Computed values

crystal & symmetry & case & method & remark & result & measured \\
\hline
CuO & P4$_{2}$/mmc, tetragonal & (101)-oriented surface, 10.2 Å thin film & DFT (PBE) & - & work function 5.41 eV & CuO (tenorite, C2/c): work function 5.3 eV \\
Y5Pb3 & P63/mcm & neutral Pb vacancy, 32-atom cell, Pb-rich & DFT (LDA) & doubtful: it includes the strain energy of another functional's geometry & defect formation energy 3.79 eV & - \\
Mg$_{2}$Zn$_{5}$O$_{7}$ & R3m, rhombohedral & Al$_{\mathrm{Mg}}$ center (site 2 of 2), 1 out of 6 & PET-OMAD-S (machine-learned potential) & - & substitution energy -0.39 eV & - \\
GeTe & Ibam, orthorhombic & freestanding sheet, 2 ML & HSE06@PBE & doubtful: the step to a band edge, which was taken from another method's bands, may not hold here & electron affinity 4.44 eV & GeTe (R3m): electron affinity 4.2 eV (2e+20 carriers per cm³, from Al-Al2O3-GeTe junction, tunnelling) \\
FeCoO$_{2}$ & P4/mmm, tetragonal & (110)-oriented surface, 6.3 Å thin film & revPBE & not the ground state & density of states within about 0.2 eV of the Fermi level 0.908 states/eV per atom; spin polarisation near the Fermi level -90.27 %; largest spin moment on one atom 3.740 μB & - \\
TiMo & Cmmm & - & DFT (PBE) & - & lattice constant a 3.178 Å; lattice constant b 4.667 Å; lattice constant c 4.300 Å; density 7.489 g/cm³; mean distance to the nearest neighbour 2.673 Å; shortest distance between two atoms 2.673 Å & - \\
PtPdSe$_{2}$S$_{2}$ & P2$_{1}$/c, monoclinic & (001)-oriented surface, 8.4 Å thin film & PET-MAD-S 1.6+D3(BJ) (machine-learned potential) & - & surface energy 0.85 J/m2 & - \\
Ni$_{3}$In$_{2}$Bi$_{2}$ & C2/m, monoclinic & (001)-oriented surface, 5.2 Å thin film & DFT (PBE) & - & mean distance to the nearest neighbour 2.638 Å; distance between the film's outermost nuclei 3.595 Å; shortest distance between two atoms 2.619 Å & - \\
Ag2S & P43212 & (100) surface, 4.5 Å film & DFT (LDA) & - & calculated band gap 0.43 eV & bulk Ag2S (α, acanthite, P21/c): band gap 0.9 eV (300 K, direct) \\
GaInAsBi & P3m1, trigonal & (11$\bar{2}$0)-oriented surface, 8.7 Å thin film & DFT (LDA) & - & ionization energy 4.79 eV & - \\
Ga$_{2}$AlAsSb$_{2}$ & Imm2, orthorhombic & (010)-oriented surface, 8.6 Å thin film & r²SCAN+rVV10 & - & ionization energy 4.92 eV & - \\
AcH$_{2}$ & Fm$\bar{3}$m, cubic & (111)-oriented surface, 10.1 Å thin film & LDA+SOC & - & surface energy 0.72 J/m2 & - \\
fcc La & Fm$\bar{3}$m, cubic & (001)-oriented surface, 15.4 Å thin film & DFT (r2SCAN) & - & surface energy 0.73 J/m2 & - \\
Ca$_{3}$SSe$_{2}$ & P$\bar{6}$m2, hexagonal & (11$\bar{2}$0)-oriented surface, 4.1 Å thin film & revPBE+D3(BJ) & - & electron affinity 2.58 eV & - \\
BiSbSe3 & R3m & sheet, 2 layers & optB86b-vdW & doubtful & ionization energy 5.57 eV & - \\
CdHgSTe & P3m1, trigonal & (11$\bar{2}$0)-oriented surface, 8.9 Å thin film & r²SCAN+D4 & doubtful: it includes the strain energy of another functional's geometry & surface energy 0.21 J/m2 & - \\